Computed values

crystal, space group, method, result
Ag2MgSiSe3S, Cm, r²SCAN, elastic constant C44 17.8 GPa; elastic constant C55 20.2 GPa; elastic constant C66 9.9 GPa; elastic constant C15 -0.6 GPa; elastic constant C25 -0.7 GPa; elastic constant C35 -0.5 GPa
scandium metaphosphate, "Cc, No. 9", r²SCAN, elastic constant C46 4.5 GPa
LiHgPO4, P-421m, r²SCAN, elastic constant C11 146 GPa; elastic constant C12 111 GPa; elastic constant C13 64.2 GPa; elastic constant C33 83.4 GPa; elastic constant C44 27.0 GPa; elastic constant C66 63.7 GPa
Y3InO6, "Cmc2_1, No. 36", r²SCAN, elastic constant C44 47.6 GPa; elastic constant C55 51.4 GPa; elastic constant C66 38.2 GPa
Li2CdGeS4, Pmn21, r²SCAN, elastic constant C11 82.6 GPa; elastic constant C12 31.6 GPa; elastic constant C13 27.0 GPa; elastic constant C22 58.4 GPa; elastic constant C23 25.1 GPa; elastic constant C33 77.5 GPa
lutetium pyrosilicate, "P4_32_12, No. 96", r²SCAN, elastic constant C11 320 GPa; elastic constant C12 104 GPa; elastic constant C13 85.9 GPa; elastic constant C33 348 GPa; elastic constant C44 58.6 GPa; elastic constant C66 76.5 GPa
Ag2ZnGeS4, Pmn21, r²SCAN, elastic constant C11 92.6 GPa; elastic constant C12 46.8 GPa; elastic constant C13 36.5 GPa; elastic constant C22 96.1 GPa; elastic constant C23 55.3 GPa; elastic constant C33 117 GPa
Ca2BiO2(AsO4), "Cmc2_1, No. 36", r²SCAN, elastic constant C44 35.8 GPa; elastic constant C55 36.1 GPa; elastic constant C66 14.5 GPa
SrBe3O4, "P-62c, No. 190", r²SCAN, elastic constant C11 312 GPa; elastic constant C12 101 GPa; elastic constant C13 50.8 GPa; elastic constant C33 308 GPa; elastic constant C44 53.7 GPa
LuYO3, "C2, No. 5", r²SCAN, elastic constant C46 -0.4 GPa
lithium hexafluorosilicate, "P321, No. 150", r²SCAN, elastic constant C11 109 GPa; elastic constant C12 37.1 GPa; elastic constant C13 27.6 GPa; elastic constant C33 83.0 GPa; elastic constant C44 25.9 GPa; elastic constant C14 -1.1 GPa
CALYO, "I4mm, No. 107", r²SCAN, elastic constant C11 321 GPa; elastic constant C12 82.6 GPa; elastic constant C13 124 GPa; elastic constant C33 329 GPa; elastic constant C44 125 GPa; elastic constant C66 122 GPa
CrTiVSe4, "Cm, No. 8", r2SCAN and PBEsol+U, elastic constant C11 119 GPa; elastic constant C12 33.8 GPa; elastic constant C13 30.1 GPa; elastic constant C22 125 GPa; elastic constant C23 37.1 GPa; elastic constant C33 141 GPa
MgCdTe2, "Cm, No. 8", r2SCAN+rVV10 and r2SCAN, elastic constant C44 16.8 GPa; elastic constant C55 13.9 GPa; elastic constant C66 9.9 GPa; elastic constant C15 1.9 GPa; elastic constant C25 4.3 GPa; elastic constant C35 -6.2 GPa
AgMg2InS4, Cm, r²SCAN, elastic constant C11 78.8 GPa; elastic constant C12 42.0 GPa; elastic constant C13 41.9 GPa; elastic constant C22 84.6 GPa; elastic constant C23 45.8 GPa; elastic constant C33 77.6 GPa
BaAgAuGeS4, "C2, No. 5", r2SCAN+rVV10 and r2SCAN, elastic constant C44 13.5 GPa; elastic constant C55 17.1 GPa; elastic constant C66 14.0 GPa; elastic constant C15 -17.9 GPa; elastic constant C25 -0.9 GPa; elastic constant C35 -12.4 GPa